Calculated properties

With r²SCAN+rVV10 on r²SCAN geometries, we obtain for one impact of a neutral 5 eV F atom on fluorine-terminated silicon (100) in the 2×1 reconstruction (one F at each end of every dimer) (normal incidence, aimed 0.1 Å from the highest Si atom, on a line passing 0.59 Å from an F 1.5 Å above the top and 0.10 Å from an Si at the top, slab at 0 K, at the moment of greatest force on the projectile) (remark: not checked against measurements; one trajectory, not a mean) a potential energy (relative to the slab at rest and the projectile far away) of 0.06 eV.
Calculations on the reaction O-H* + SbBr3 → O-SbBr2* + HBr (first ligand exchange) on OH-terminated α-cristobalite SiO$_2$(101), 4.9 single SiOH/nm² (1.63 nm² slab cell) with transition-state theory on ωB97M-V//r²SCAN+rVV10 (remark: r2SCAN+rVV10 missed its lab check on barriers; a higher saddle may lie on the way; the products lie above the transition state) yield a log10 of the rate of crossing the barrier in s⁻¹ (from the gas at 1 Torr, per free site, 100 °C) of -1.7, a log10 of the rate of crossing the barrier in s⁻¹ (from the gas at 1 Torr, per free site, 200 °C) of -1.3, a log10 of the rate of crossing the barrier in s⁻¹ (from the gas at 1 Torr, per free site, 300 °C) of -1.1, a log10 of the rate of crossing the barrier in s⁻¹ (from the gas at 1 Torr, per free site, 400 °C) of -0.9, a log10 of the rate constant of crossing the barrier in s⁻¹ (from the adsorbed state, 100 °C) of 1.8 and a log10 of the rate constant of crossing the barrier in s⁻¹ (from the adsorbed state, 200 °C) of 4.1.
With DD-PBE0 on HSE06 geometries, we obtain for the (C$_{\mathrm{O}}$–Y$_{\mathrm{Hf}}$) defect complex in monoclinic HfO$_2$ (space group P2$_1$/c, #14) (charge 0, spin 1/2, on the O site with 3 Hf at a mean 2.08 Å, about C1 symmetry, nucleus: Hf with 7 O at 2.04 to 2.24 Å, 3.15 Å from the atom with the most spin) (remark: the isotropic part lacks core polarization) an isotropic ¹⁷⁷Hf hyperfine coupling a of 24.2 MHz and an axial ¹⁷⁷Hf hyperfine coupling b (A∥ = a + 2b) of 1.68 MHz.
Calculations on gaseous BH2(NiPr2) (name: (diisopropylamino)borane) with G0W0@ωB97X-D3(BJ)//ωB97X-D3(BJ) yield a binding energy of occupied level 13 (counted from the highest, with levels of like energy grouped) of 17.0 eV and a binding energy of occupied level 14 (counted from the highest, with levels of like energy grouped) of 19.2 eV.
Calculations on the (Al$_{\mathrm{Ga}}$–Fe$_{\mathrm{Ga}}$) defect complex in β-Ga$_2$O$_3$ (charge 0, spin 5/2, on the Ga site with 6 O at a mean 2.00 Å and the Ga site with 6 O at a mean 2.00 Å, about C1 symmetry, nucleus: O with 1 Ga at 1.84 Å, 1 Al at 1.89 Å and 1 Fe at 1.96 Å, 1.96 Å from the atom with the most spin) with DFT-HSE06 yield a net p spin on the atom (in its PAW sphere) of 0.111 electrons.
Calculations on an O atom (neighbours Ga at 1.81 Å (which has 4 O), Ga at 1.85 Å (4 O), Zn at 1.96 Å (4 O)) in In-Ga-Zn oxide (amorphous, 3:2:1 metal atomic ratio) (defect-free, melt-quenched sample 7, broadened by 1 eV, energy scale aligned to the experimental peak of ZnO) with r²SCAN with half a core hole (remark: not checked against measurements; a learned potential made the glass) yield a peak cross-section of the O K-edge absorption (the only peak) of 1.27 Mb.
With r²SCAN+rVV10, we obtain for the reaction Si-O + H2O → Si-OH + H-O of one molecule with one Si-O bond in vitreous TiSi$_2$O$_6$ (pre-reaction complex at a representative 1.61 Å Si–O bond, attacked Si coordinated by 4 O, leaving O by 2 Si at 134° to that bond) (remark: a learned potential made the glass; other bonds change too) a distance from the attacked Si to the leaving O of 1.62 Å, a distance from the attacked Si to the molecule's O of 3.22 Å, a distance from the molecule's O to the transferred H of 0.98 Å and a distance from the leaving O to the transferred H of 2.71 Å.
With optB88-vdW//rev-vdW-DF2, we obtain for the reaction MoO(acac)2(OH)* + H* → MoO(acac)2* + H2O* on Mo(111) (acac: acetylacetonate) (remark: this method puts whole depositions too far uphill; close to its periodic image, so may depend on the cell's size) a reaction energy (each species adsorbed separately) of 1.17 eV.
Calculations on an unsupported (001) nanosheet comprising 6 cationic layers of orthorhombic Pca21-Hf$_{0.5}$Zr$_{0.5}$O$_2$ (c as polar axis, alternating Hf and Zr planes, 1×2 cell, positive face terminated by 2 OH⁻ and negative face by 2 H⁺, 2 Lu for Hf with 1 O vacancy per cell of 53 Å², dopants in the outermost cation layer on the positive side) with r²SCAN on r²SCAN+rVV10 geometries (remark: not checked against measurements; includes a lasting rearrangement of the host) yield a solution energy (taking up bixbyite Lu2O3 and giving off monoclinic HfO2) of -0.082 eV per Lu.
Calculations on RuOF$_4$(ads) on H-precovered Ru(0001) with an H areal density of 11.8 × 10^14 cm⁻² (simulation cell of 1.02 nm² in the surface plane) with rev-vdW-DF2 yield a shortest bond from adsorbate Ru to surface Ru of 2.50 Å, a shortest bond from adsorbate F to surface Ru of 2.13 Å, a shortest bond from adsorbate O to surface Ru of 1.98 Å, a longest Ru-F bond length within the adsorbate of 2.04 Å and a Ru-O bond length within the adsorbate of 1.96 Å.
With rev-vdW-DF2, we obtain for the reaction CH2C(O)CCHC* → CHC(O)CCHC* + H* on Ir(100) a C-H distance in the transition state (breaking bond) of 1.45 Å, a magnitude of the transition state's imaginary frequency (rigid slab) of 637 cm-1, a net Bader charge on the adsorbate in the transition state of -0.67 e and a zero-point correction to the forward barrier of -0.14 eV.
With r²SCAN on r²SCAN+rVV10 geometries, we obtain for a surface N atom (bonded to 2 H, and to O of the adsorbate; accepting an H bond from N, donating an H bond to N; 0.5 Å above the adsorbate-free surface's top heavy atom) beside reacted atomic O (turned into H2NO (with NH2 from the slab, on Ga)) on GaN(10-10), with one NH2 on each top Ga and one H on each top N (coverage 1.01 per nm²) (remark: other products may be lower) a Bader charge of N (ground state) of -0.69 e and a Bader charge of N (with the core hole, counting its charge) of -0.80 e.
With PBEsol on HSE06 geometries, we obtain for Co$_{\mathrm{Al}}$ in corundum (Al$_2$O$_3$) (charge +1, spin 1/2, about C3 symmetry, nucleus: Al with 6 O at 1.83 to 2.01 Å, 2.64 Å from the atom with the most spin) (remark: the isotropic part lacks core polarization) an isotropic ²⁷Al hyperfine coupling a of 7.75 MHz and an axial ²⁷Al hyperfine coupling b (A∥ = a + 2b) of 1.45 MHz.
Calculations on CCHNH$_2$* → CCHNH* + H* on Co/Si-terminated CoSi$_2$(110) with optB88-vdW//rev-vdW-DF2 (remark: the same calculation in rev-vdW-DF2 missed its lab check) yield an activation barrier from the adsorbed reactant of 1.12 eV.